Computed values

With r2SCAN meta-GGA, we obtain for Nb2GaN [P63/mmc, #194] a volume of 13.8 Å³/atom.
Calculations on Ti3In [I4/mmm, #139] with r2SCAN meta-GGA yield a volume of 18.2 Å³/atom.
Calculations on Lu2Mo4Ga3C3 [Cmcm, #63] with r2SCAN meta-GGA yield a volume of 14.4 Å³/atom.
Calculations on CsBeP [P63/mmc, #194] with r2SCAN meta-GGA yield a volume of 24.3 Å³/atom.
Calculations on MgTa4N3 [P-1, #2] with r2SCAN meta-GGA yield a volume of 12.6 Å³/atom.
Calculations on Na4Sr4ZrTiO10 [P4, #75] with r2SCAN meta-GGA yield a volume of 14.3 Å³/atom.
With r2SCAN meta-GGA, we obtain for Cu2Mg11S12 [P-3m1, #164] a volume of 17.4 Å³/atom.
With r2SCAN meta-GGA, we obtain for Zn8TeSe2S5 [P-4] a volume of 21.4 Å³/atom.
With r2SCAN meta-GGA, we obtain for Ti3Ta5C4 [R3m, #160] a volume of 13.6 Å³/atom.
Calculations on NdPtAl3 [I4mm, #107] with DFT (PBEsol) yield a volume of 19.5 Å³/atom.
With r2SCAN meta-GGA, we obtain for GaAl3N4 [P-43m, #215] a volume of 10.7 Å³/atom.
With r2SCAN meta-GGA, we obtain for Hf6IrSb2 [P-62m, #189] a volume of 21.1 Å³/atom.